First-principles data

| Crystal | Functional | Remark | E_seg relative to the most stable bulk Rh site (negative = bound) [eV] |
|---|---|---|---|
| boundary diffusion of Ga in fcc Rh along the Σ11 (113)[1-10] symmetric tilt boundary | DFT (r2SCAN) | this method missed its lab check | -0.17 |